{"formula": "Fe2Co2Ge", "sg": "R-3m", "case": "(10-11) surface", "xc": "r2SCAN", "work function [eV]": 4.5}